Simulation summary

With HSE06, we obtain for Ra2MgB2O6 (space group R-3m, no. 166) a calculated direct gap E_g^dir of 6.07 eV, a calculated band gap with SOC of 6.08 eV and a calculated smallest direct gap including spin–orbit coupling (SOC) of 6.08 eV. With r²SCAN, we obtain for InAuCu4 (space group F-43m, no. 216) a shear modulus of 30.6 GPa, a Young's modulus E of 85.4 GPa, a ν of 0.39, a crystallographic density D_x of 11.2 g/cc, a bulk modulus of 134 GPa and an elastic anisotropy (universal index) of 0.33. Calculations on Zn2CuMg3Y3 (space group P-62m, no. 189) with r²SCAN yield a second-order elastic constant C11 of 95.7 GPa, a second-order elastic constant C12 of 33.5 GPa, a second-order elastic constant C13 of 52.6 GPa, a second-order elastic constant C33 of 76.2 GPa and a second-order elastic constant C44 of 53.6 GPa. Calculations on Al2La3Si4 (space group C2/m, no. 12) with r²SCAN yield a formation energy from the elements of -0.64 eV atom⁻¹.